Calculated properties

interstitial oxygen in amorphous InGaZnO₄ quenched at 270 K/ps, peroxide site, bond lengths at q = 0: O(1)–Ga 1.95 Å, O(1)–Zn 2.02 Å, O(2)–Zn 1.95 Å, O(2)–In 2.15 Å by HISS (remark: a learned potential made the glass; not checked against measurements, and a related check on crystals missed; one site in one model) => (0/2-) thermodynamic transition level below the conduction band edge 1.39 eV, (0/2-) thermodynamic transition level above the valence band edge 2.04 eV